## ordered Hf2Mo0.5W0.5Si2 [No. 83]
r2SCAN+SOC results
E_f: -0.8 eV atom⁻¹

## rock-salt ZrC, substitutional Cd on the Zr site (Cd_Zr), doped with 12.5% cadmium
DFT-PBEsol results
density of states N(E) averaged over approximately EF ± 0.4 eV: 0.303 states/eV per atom

## LaAuAs [P3m1], neutral As-on-Au antisite, 27-atom cell
MGGAC results
remark: doubtful: a reported test of magnetic order or of stability may not show what is said of it
density of states N(E) averaged over approximately EF ± 0.4 eV: 0.381 states/eV per atom

## Pt5Se9Te [P3m1], neutral Se vacancy (site 6 of 9), 60-atom cell
r2SCAN+D3(BJ) results
average displacement of first-nearest-neighbor atoms away from the defect site: 0.062 Å
greatest distance moved by any host atom: 0.150 Å

## ordered GaSe0.5S0.5 [No. 160], 2D sheet, 4L
DFT (LDA) results
calculated Eg: 1.1 eV

## Hf5In [P-62m], (10-10) surface, 9.4 Å film
DFT-PBEsol results
density of states N(E) averaged over approximately EF ± 0.2 eV: 1.258 states/eV per atom

## Lu2ScAlO6 [R3], Pb substituting for Sc, 1 in 4
BEEF-vdW results
remark: doubtful: it includes the strain energy of another functional's geometry
ΔE_sub: 7.6 eV

## CeCrS3 [Pnma], (010) surface, 7.4 Å film
PET-OMat-S (machine-learned potential) results
specific surface energy: 0.7 J/m²

## Ge2BiGaTe5 [R3m]
DFT-r2SCAN results
remark: doubtful: it includes the strain energy of another functional's geometry
E_f: -0.1 eV atom⁻¹

## AuInTe2 [Pccm], sheet, 1 layer
HSE06+D3 results
calculated Eg: 2.5 eV

## VMo4Ir5(101) surface [No. 123], 10.8 Å slab
DFT-PBEsol results
density of states N(E) averaged over approximately EF ± 0.2 eV: 0.923 states/eV per atom

## RhCo2(100) surface [No. 129], 6.5 Å slab
AM05 results
work function Φ: 4.2 eV